Calculated properties

a free-standing (010) film of 6 cation layers cut from polar orthorhombic (Pca21) ZrO2, polar axis c, with 4 H2O taken up on each face per 27 Å² cell by r2SCAN+rVV10 (remark: not checked against measurements) => mean interplanar spacing of cation planes 1 and 2 over both film surfaces, indexed from each surface inwards 2.319 Å, mean interplanar spacing of cation planes 2 and 3 over both film surfaces, indexed from each surface inwards 2.706 Å, mean interplanar spacing of cation planes 3 and 4 over both film surfaces, indexed from each surface inwards 2.349 Å
MgCp2 adsorbed on hydroxylated α-Al2O3(0001), with 15.3 bridging OH per nm², coverage 0.73 per nm², intact by r2SCAN+rVV10 (remark: not checked against measurements; partly dissociated, with a bond stretched by over 18%) => Ead (negative values indicate attraction to the surface) -1.16 eV
zinc-blende ZnSe (F-43m), vacancy of Zn next to a vacancy of Zn, in its lowest form at each charge by DD-r2SCAN (remark: the pair may not be bound; not checked against measurements) => relaxation volume of the defect with charge -3, electron chemical potential at the VBM -19.2 Å³, relaxation volume in charge state -3 with the Fermi level at the conduction band minimum -52.9 Å³, min. slope of formation energy vs. (001) biaxial tensile strain across orientational variants of the defect, q = -3, EF = VBM 60 meV/%, maximum dE_f/dε over defect orientations for biaxial tensile strain in the (001) plane, q = -3, EF at the VBM 78 meV/%, lowest slope of formation energy vs. tensile strain among defect orientations, uniaxial stress along [110], charge -3, Fermi level at the valence band maximum 21 meV/%, maximum strain derivative of the defect formation energy over orientations, uniaxial tension along [110], charge state -3, Fermi level at the VBM 58 meV/%
amorphous Si2N2O with 1.7 NH2, 3.4 OH and 3.4 NH per nm², reaction NH2* + N2H4 → NHNH2* + NH3 (surface group's replacement), 1.18 nm² cell by HSE06-D3(BJ)//r2SCAN+rVV10 (remark: its edge-sharing tetrahedra may be unusually reactive; one patch of a glass that a learned potential made) => calculated band gap of the thin slab after the reaction step (surface states included, any gas-phase product removed) 5.25 eV, E_HOMO − E_vac of the slab after the reaction step with any gaseous product removed -6.41 eV, lowest unoccupied eigenvalue of the final-state slab (E_vac = 0, any gas-phase product removed) -1.17 eV
amorphous InGaZnO4 with a surface OH density of 6.9 nm⁻², band of the bend of OH bonded to Ga and In (one mode per cell) at the reacting site before the step O-H* + ZnEt2 → O-ZnEt* + C2H6, 1.2 nm² cell by PBEsol (remark: such values missed their lab check in r2SCAN+rVV10; one small patch, and a learned potential made the glass) => harmonic vibrational frequency 795 cm-1
clean amorphous HfO2, Cl atom (bonded to Hf of the surface) of reacted SiMe3Cl (split into C3H9Si (on O) and Cl (on Hf)), coverage 0.84 per nm² by r2SCAN ΔSCF on r2SCAN+rVV10 geometries (remark: its lab check passed, but had no case like this; one small patch, and a learned potential made the glass; other products may be lower) => binding energy Eb of the chlorine 2p3/2 level with respect to the vacuum level of the surface without adsorbates (calibrated to one measured line) 203.57 eV
amorphous ternary oxide containing gallium and zinc in a mole ratio of 1 to 2, Zn atom (bonded to 4 O; 3.02 Å from the defect) at interstitial H (charge -1; as H on metal; nearest metals Ga at 1.5 Å, Ga at 2.6 Å, Zn at 2.9 Å, Zn at 3.0 Å and Ga at 3.1 Å) by HSE06 on r2SCAN geometries (remark: such values missed their lab check; a learned potential made the glass; usually not the lowest form at this charge; includes a lasting rearrangement of the glass) => ⁶⁷Zn quadrupolar coupling constant C_Q 15.2 MHz
3-atom Zn cluster on Ru(0001) covered by a full monolayer of H in fcc hollow sites, lowest form found, unreacted with the surface by RPBE (remark: the same calculation in r2SCAN+rVV10 missed its lab check) => E_form per atom (vs. bulk metal) 0.47 eV, average binding energy per atom of the supported cluster, free-atom reference (positive = bound) 0.27 eV
aqueous NH2O⁻ cleavage of the Si-Sb bond of the SiH2(OH)-SbH2 cluster, a model of antimony-doped silicon, 3 further explicit waters, etchant at 1 mol/L, associative path by PBE0-D3(BJ)/SMD//B3LYP-D4 (remark: this method missed its lab check) => free energy of the pre-reaction complex with respect to the isolated reactants at 25 °C -20.6 kJ/mol, G_rel of the 1st TS (forming Si–O bond, 25 °C, zero at separated reactants) 16.6 kJ/mol, relative Gibbs energy of intermediate 1 (adduct, 25 °C, separated reactants = 0) -22.1 kJ/mol, Gibbs free energy of TS2 (Si–Sb bond cleavage) relative to the separated reactants at 25 °C -10.6 kJ/mol, Gibbs energy of the 2nd intermediate with respect to the infinitely separated reactants at 25 °C (bond ruptured, new group attached to the centre) -39.6 kJ/mol, TS3 free energy referenced to the free reactants (H transfer, 25 °C) -14.0 kJ/mol
8-formula-unit BaTiO3 perovskite supercell with 1 Ca substituted for Ba and 1 Hf for Ti, one quasi-random cell, stress-free, space group R3m by PBEsol (remark: not checked against measurements) => lowest zone-centre optical mode frequency (40-atom cell, LO–TO splitting neglected) 60 cm-1, highest Γ-point optical phonon frequency (40-atom cell, without LO-TO splitting) 804 cm-1
clean SrO-terminated (001) surface of tetragonal SrTiO3, etch step PF3(g) → F (on 3 Sr and 1 Ti) + PF2 (on 1 O and 2 Sr), with the surface's Ti-O, Sr-O and Sr-O parted (PF3 breaking its P-F bond), 1.21 nm² cell by HSE06-D3(BJ)//r2SCAN+rVV10 (remark: not checked against measurements; the path starts from an adduct; the saddle covers only a later part of the step; the saddle covers only part of the step; the saddle may be that of another motion) => transition-state energy relative to the final state, ETS − EFS 0.27 eV
inward hopping of F atoms at the Ti5Si3(0001) surface with Si/Ti termination, the most weakly bound atom of an adsorbed layer of 4.2 F atoms/nm² (2 per cell), with the others left on the surface, from its most stable site up to 2.15 Å deep to that 2.15 to 4.3 Å deep by rev-vdW-DF2 (remark: not checked against measurements; run without spin, though it may be magnetic) => overall electronic energy barrier (w/o ZPVE) 1.56 eV, zero-point energy (ZPE) contribution to the activation barrier 0 eV, frequency factor at 300 °C 3.3e+12 s⁻¹